DFT results

CsTlPo2 (I4/mcm) | r2SCAN+rVV10 | EFG tensor eigenvalue V_zz for Cs 7.07 ×10²¹ V/m² | EFG asymmetry parameter η at the Cs site 0.00 | absolute value of eQV_zz/h at the cesium nucleus 0.586 MHz | highest Cs NQR frequency 0.126 MHz | EFG tensor eigenvalue V_zz for Tl -4.26 ×10²¹ V/m² | EFG asymmetry parameter η at the Tl site 0.00
CaAg5Ga2 (Immm) | DFT (r2SCAN) | bandwidth of hyperbolic dispersion 0.00 eV | interband ε_2 averaged over 800–2500 nm 41
Ru2PdAl3 intermetallic (P4/mmm, No. 123) | DFT (r2SCAN) | D(E_F) 0.36 per eV per atom
C2H5KN3O3PS2 (P-1, No. 2) | r2SCAN+rVV10 shifted to the HSE06 gap | RI at 589 nm (vibration direction 39° from b) 1.75 | principal refractive index at 589 nm (axis inclined 46° to c) 1.77 | real part of the refractive index at 589 nm with the electric field 23° off the a axis 1.87